When SbSe2TeTl3 (P31) is calculated with r2SCAN+rVV10, the E_form is -0.35 eV atom⁻¹.